## Al2O3 on (0001) Al0.25Ga0.75N, Al atom (bonded to 4 O at 1.86 to 2.08 Å; 1.6 Å from the defect's centre; 4.1 Å into the amorphous Al2O3 from the interface at the Ga face (0001) of Al0.25Ga0.75N) at an O vacancy (charge 0; 3.6 Å into the amorphous Al2O3 from the interface at the Ga face (0001) of Al0.25Ga0.75N) in a stack
HSE06 ΔSCF results
remark: atoms' shifts narrowly missed their lab check; one small model of the interface; the glass has partly ordered; the frozen core made Al's shifts 12% off in test molecules
Al 2p CLS vs. the same atom with the defect absent: -0.92 eV

## Si3N4 on the polar faces of Al0.25Ga0.75N, Al atom (bonded to 1 H at 1.75 Å and 4 N at 1.93 to 2.00 Å; bonded to the added H; 3.2 Å into the Al0.25Ga0.75N from the interface at the metal face (0001) of Al0.25Ga0.75N) at interstitial H (charge -1; 2.6 Å into the Al0.25Ga0.75N from the interface at the metal face (0001) of Al0.25Ga0.75N) in a stack
r2SCAN ΔSCF on HSE06 geometries results
remark: atoms' shifts narrowly missed their lab check; one small model of the interface; the frozen core made Al's shifts 12% off in test molecules
Al 2p CLS vs. the mean BE in the defect-free Al0.25Ga0.75N interior: -0.75 eV

## a-HfO2/a-Al2O3 stack, Al atom (bonded to 5 O at 1.71 to 2.08 Å; 3.2 Å from the defect's centre; 0.8 Å into the amorphous Al2O3 from the interface) at an O vacancy (charge +2; 0.1 Å into the amorphous Al2O3 from the interface) in a stack
PBEsol ΔSCF on HSE06 geometries results
remark: atoms' shifts narrowly missed their lab check; one small model of the interface; includes a wider rearrangement of the stack; atoms move off their sites; a lower structure may be missing; the frozen core made Al's shifts 12% off in test molecules
Al 2p CLS vs. the same atom with the defect absent: 0.23 eV
initial-state Al 2p binding energy shift relative to the same atom in the defect-free structure: 0.23 eV
contribution of final-state screening to the aluminum 2p XPS shift compared with the same atom without the defect: 0.00 eV

## a-HfO2 between two Ti3AlC(001) contacts, Al atom (bonded to 1 F at 1.95 Å and 8 Ti at 2.72 to 3.19 Å; bonded to the added F; in the electrode's outer plane) at F on O's site (1.8 Å into the amorphous HfO2 from the electrode's outer plane) in a stack
PBEsol ΔSCF on r2SCAN geometries results
remark: atoms' shifts narrowly missed their lab check; one small model of the interface; the stack's own moments are left out; the frozen core made Al's shifts 12% off in test molecules
Al 2p XPS chemical shift from the mean line of the electrode interior in the defect-free stack: 0.78 eV
initial-state (IS) core-level shift ΔE_IS of Al 2p, with the mean binding energy inside the electrode of the defect-free system taken as zero: 0.84 eV
screening term of ΔBE(Al 2p) vs. avg. BE inside the electrode without the defect: -0.06 eV

## amorphous Al2O3 on bixbyite In2O3(001), Al atom (bonded to 5 O at 1.74 to 2.03 Å; 3.8 Å from the defect's centre; 1.4 Å into the amorphous Al2O3 from the interface) at an O vacancy with 2 N in place of 2 O beside it (charge +4; 0.9 Å into the amorphous Al2O3 from the interface) in a stack
HSE06 ΔSCF results
remark: atoms' shifts narrowly missed their lab check; one small model of the interface; includes a wider rearrangement of the stack; atoms move off their sites; the frozen core made Al's shifts 12% off in test molecules
Al 2p binding energy shift relative to the average inside the defect-free amorphous Al2O3: 0.24 eV

## amorphous Al2O3 on amorphous SiO2, Al atom (bonded to 4 O at 1.72 to 1.80 Å; 2.0 Å from the defect's centre; 3.2 Å into the amorphous Al2O3 from the interface) at an O vacancy with added 2 H (charge +4; 2.4 Å into the amorphous Al2O3 from the interface) in a stack
PBEsol ΔSCF on HSE06 geometries results
remark: atoms' shifts narrowly missed their lab check; one small model of the interface; includes a wider rearrangement of the stack; an unsure alignment; atoms move off their sites; the passivant doesn't stay bonded at the defect; the frozen core made Al's shifts 12% off in test molecules
Al 2p CLS vs. the same atom with the defect absent: 2.20 eV
initial-state Al 2p binding energy shift relative to the same atom in the defect-free structure: 2.21 eV
contribution of final-state screening to the aluminum 2p XPS shift compared with the same atom without the defect: -0.01 eV

## a-Al2O3/a-InGaZn4O7 stack, Al atom (bonded to 4 O at 1.79 to 1.96 Å and 1 S at 2.29 Å; bonded to the added S; 2.2 Å into the amorphous Al2O3 from the interface) at an O vacancy with added S (charge 0; 0.1 Å into the amorphous Al2O3 from the interface) in a stack
HSE06 ΔSCF results
remark: atoms' shifts narrowly missed their lab check; one small model of the interface; includes a wider rearrangement of the stack; the frozen core made Al's shifts 12% off in test molecules
Al 2p binding energy shift relative to the average inside the defect-free amorphous Al2O3: -0.34 eV

## monoclinic HfO2 in P2_1/c, Al-S pair (Al_Hf–S_O), charge +3, on the O site with 3 Hf at 2.04 to 2.14 Å, atom: Al with 5 O at 1.83 to 2.00 Å, 1 S at 2.30 Å and 2 Hf at 2.76 to 2.83 Å, part of the defect
r2SCAN ΔSCF results
remark: such values missed their lab check, which had only other elements
ΔE_B(Al 2p) relative to Al_Hf (q = -1): 0.18 eV
initial-state component of the Al 2p XPS chemical shift, referenced to aluminum substituting for hafnium in the -1 charge state: 0.33 eV
final-state screening term in ΔE_B(Al 2p) relative to Al_Hf(q = -1): -0.15 eV